{"compound": "KTe4", "space_group": "P21/c", "method": "r²SCAN+rVV10", "D_calc [g/cm3]": 4.87, "ΔE vs. competing phases [meV per atom]": 27, "energy of cohesion [eV per atom]": 2.59}
{"compound": "orthorhombic Cu2SiS3", "space_group": "Imm2, orthorhombic", "method": "r2SCAN", "D_calc [g/cm3]": 4.00, "energy of cohesion [eV per atom]": 4.08, "observed": "Cu2SiS3 (tetragonal): density 3.63 g/cm³ (300 K, low-temperature allotrope)"}
{"compound": "La6Pd7Se3", "space_group": "P4/mmm", "method": "r2SCAN", "D_calc [g/cm3]": 7.98, "ΔE vs. competing phases [meV per atom]": 18, "energy of cohesion [eV per atom]": 5.10, "Fermi-level density of states [per eV per atom]": 0.36}
{"compound": "NiZrTe", "space_group": "P4/nmm", "method": "r2SCAN", "D_calc [g/cm3]": 7.01, "energy of cohesion [eV per atom]": 4.72, "Fermi-level density of states [per eV per atom]": 0.591}
{"compound": "V4Ni2Pt3", "space_group": "Immm", "method": "r2SCAN", "D_calc [g/cm3]": 12.56, "ΔE vs. competing phases [meV per atom]": 64, "energy of cohesion [eV per atom]": 5.47, "Fermi-level density of states [per eV per atom]": 0.72}
{"compound": "full-Heusler Co2MnSi", "method": "r2SCAN", "D_calc [g/cm3]": 7.66, "ΔE vs. competing phases [meV per atom]": -122, "energy of cohesion [eV per atom]": 4.83, "Fermi-level density of states [per eV per atom]": 0.28}
{"compound": "RbHf4N5", "space_group": "P63mc", "method": "r2SCAN", "D_calc [g/cm3]": 10.88, "ΔE vs. competing phases [meV per atom]": 18, "energy of cohesion [eV per atom]": 6.70, "Fermi-level density of states [per eV per atom]": 0.06}
{"compound": "monoclinic BaZn3O4", "space_group": "P2/c, monoclinic", "method": "r²SCAN+rVV10", "D_calc [g/cm3]": 5.62, "energy of cohesion [eV per atom]": 4.25}